Simulation summary

UAs (uranium arsenide) (Pm-3m) / DFT-r2SCAN / shear modulus of elasticity 38.5 GPa / Young's modulus (Y) 103 GPa / Poisson's ratio ν 0.33 / mass per unit volume 11.7 g cm⁻³ / incompressibility K 103 GPa / universal anisotropy factor AU 1.1 [experiment: bulk modulus = 121.6 GPa (8-coordinate, high-pressure phase); UAs (NaCl type, Fm-3m): density = 10.81 g/cm³]
OsAlLi4O6 (C2) / DFT-r2SCAN / Bader partial charge averaged over Li sites 0.90 e / Bader partial charge averaged over Al sites 2.58 e / Bader partial charge averaged over Os sites 2.27 e / Bader partial charge averaged over O sites -1.41 e